* C10H10Cl4CuN2S (space group No. 2): r²SCAN+rVV10 VB1–VB2 splitting in the spin channel of the VBM 0.26 eV
* Ra2GdNpO6 (space group No. 225): DFT (r2SCAN) VB1–VB2 splitting in the spin channel of the VBM 0.61 eV
* CuCrHfS4 (space group No. 10): DFT (r2SCAN) VB1–VB2 splitting in the spin channel of the VBM 0.00 eV
* Cs3SrMn2Cl9 (space group P-3m1): r²SCAN+U+rVV10 VB1–VB2 splitting in the spin channel of the VBM 0.00 eV